Simulation summary

## thermal ALD of ZrAl3 on Al-terminated D023-ZrAl3(110) from ZrCl4, then Al(N(CH3)2)3, then H2, doses: 10 Pa for 2 s then 100 Pa for 10 s then 100 Pa for 10 s, with 5 s purges
a mean-field microkinetic model on RPBE//rev-vdW-DF2 (worse than guessing on published processes) results
remark: this model missed its lab check; the window may not be saturated; saturation is unsure, as dense layers rebuild the surface
minimum temperature of the ALD window, scanned from 50 to 400 °C: 200 °C
highest temperature of the ALD window, scanned from 50 to 400 °C: 275 °C

## thermal atomic layer deposition of iridium on Ir(211) from alternating pulses of Ir(hfac)(CO)₂ and HCOOH, doses: 10 Pa for 2 s then 100 Pa for 10 s, with 5 s purges, hfac: hexafluoroacetylacetonate
a mean-field microkinetic model on RPBE//rev-vdW-DF2 (worse than guessing on published processes) results
remark: this model missed its lab check; every site acts as a step edge in the model; the precursor already loosens a ligand as it lands; the model has no sink for the precursor's carbon, so any that stays limits growth; the window has gaps; near this end, the cycles swing, perhaps falsely, and their mean is taken
minimum temperature of the ALD window, scanned from 50 to 400 °C: 350 °C